Task: estimate the PBEsol (partly with r2SCAN force constants) + T-matrix and Boltzmann transport result for In on Zn's site in ZnTe [F-43m] (charge +1, no free-carrier scattering, 1e20 defects/cm³, 300 K, relaxation-time approximation) (remark: the same calculation in r2SCAN missed its lab check on dopants that give free carriers; the defect's scattering is probably a little low; the change in the bonds probably reaches beyond the atoms calculated).
Answer: phonon frequency (below which 50% of the heat is carried) 0.90 THz and phonon mean free path (below which 50% of the heat is carried) 540 nm